SevenNet-l3i5 (machine-learned potential) run on CdPb2Se3 [P-3m1] finished: lowest optical-branch frequency at the BZ center (negative for an imaginary mode) = 37.60 cm^-1
LAK run on LaFe2Si2 [I4/mmm] finished: density of states within about 0.2 eV of the Fermi energy = 0.604 states/eV per atom